FrAg4Br5 (Immm) | r2SCAN (remark: doubtful) | hole conductivity effective mass (directional harmonic mean) 0.694 m_e
half-Heusler HfRhAs | LDA | hole conductivity effective mass (directional harmonic mean) 0.269 m_e | Hill shear modulus 62.23 GPa | aggregate Young's modulus Y (VRH) 167.2 GPa | C11 238.9 GPa | C12 147.0 GPa
Al$_{6}$As$_{5}$N (P31m, No. 157) | rMS-RPBEl | hole conductivity effective mass (directional harmonic mean) 0.339 m_e
BAl2As2Sb (Pm) | PBEsol | hole conductivity effective mass (directional harmonic mean) 0.216 m_e | Hill shear modulus 48.15 GPa | aggregate Young's modulus Y (VRH) 120.0 GPa | isotropic Poisson ratio (VRH) 0.246 | Vickers hardness H$_{V}$ from an empirical formula 7.271 GPa
BaMgPH (P3m1, No. 156) | r2SCAN | hole conductivity effective mass (directional harmonic mean) 0.645 m_e
SrTlAlTeSe3 (Aem2) | mTASK (remark: doubtful) | hole conductivity effective mass (directional harmonic mean) 1.752 m_e
Cd2 Mg1 Pb1 S1 Se2 Te1 (P1) | PBEsol (remark: doubtful) | hole conductivity effective mass (directional harmonic mean) 0.665 m_e
LiInP (P-3m1, No. 164) | r2SCAN | hole conductivity effective mass (directional harmonic mean) 0.224 m_e
Nb$_{2}$MoO$_{8}$ (Cmm2, No. 35) | TASK | hole conductivity effective mass (directional harmonic mean) 2.232 m_e
Al$_{2}$SnS (I-42d, No. 122) | LDA (remark: doubtful) | hole conductivity effective mass (directional harmonic mean) 0.961 m_e
Cu2HgSiSe4 (I-42m) | r2SCAN (remark: doubtful: the gap is so narrow that the bands may be inverted) | hole conductivity effective mass (directional harmonic mean) 0.164 m_e
Sn$_{2}$AlNbO$_{6}$ (Pmm2, No. 25) | r2SCAN (remark: doubtful) | hole conductivity effective mass (directional harmonic mean) 0.480 m_e
HgN$_{2}$ (C2/m, No. 12) | LDA | hole conductivity effective mass (directional harmonic mean) 0.438 m_e
ordered In$_{0.8}$Al$_{0.2}$Sb (Imm2, No. 44) | r2SCAN | hole conductivity effective mass (directional harmonic mean) 0.069 m_e
SrMgS$_{4}$ (I222, No. 23) | r2SCAN+D3(BJ)-ATM | hole conductivity effective mass (directional harmonic mean) 0.793 m_e
Bi$_{2}$LuO$_{4}$F (C2/m, No. 12) | r2SCAN+D3(BJ)-ATM | hole conductivity effective mass (directional harmonic mean) 1.044 m_e
MgLaAuP2 (P3m1) | LDA | hole conductivity effective mass (directional harmonic mean) 0.293 m_e | Hill shear modulus 43.32 GPa | aggregate Young's modulus Y (VRH) 112.1 GPa | C11 168.8 GPa | C12 55.65 GPa
SrCa$_{2}$Mg$_{6}$Sb$_{6}$ (P-31m, No. 162) | vdW-DF2 | hole conductivity effective mass (directional harmonic mean) 0.244 m_e | energy of mixing ΔE$_{mix}$ (reference states: CaMg$_{2}$Sb$_{2}$ and SrMg$_{2}$Sb$_{2}$, both in space group P-3m1) 3.541 meV/atom
Hf$_{2}$SnS$_{2}$Se$_{4}$ (P3m1, No. 156) | LDA (remark: doubtful: the gap is so narrow that the bands may be inverted) | hole conductivity effective mass (directional harmonic mean) 0.246 m_e
LiFeZr₂O₆ (R3, no. 146) | PBEsol (remark: doubtful) | hole conductivity effective mass (directional harmonic mean) 3.333 m_e
InGeBiS (P3m1, No. 156) | mBEEF (remark: doubtful) | hole conductivity effective mass (directional harmonic mean) 0.425 m_e
ordered ZnS$_{0.8}$Te$_{0.2}$ (I-4m2, No. 119) | r2SCAN | hole conductivity effective mass (directional harmonic mean) 0.476 m_e
MgZn$_{2}$P$_{2}$ (P-3m1, No. 164) | PBEsol | hole conductivity effective mass (directional harmonic mean) 0.280 m_e | Hill shear modulus 42.96 GPa | aggregate Young's modulus Y (VRH) 109.2 GPa | C11 159.4 GPa | C12 56.60 GPa
Y$_{3}$Se$_{2}$SF$_{3}$ (R32, No. 155) | PBEsol | hole conductivity effective mass (directional harmonic mean) 0.491 m_e | Hill shear modulus 49.78 GPa | aggregate Young's modulus Y (VRH) 128.7 GPa | highest Γ-point phonon frequency of the simulation cell 365.8 cm⁻¹ | energy of mixing ΔE$_{mix}$ (reference states: YSeF and YSF, both in space group P-6m2) 6.709 meV/atom | isotropic Poisson ratio (VRH) 0.292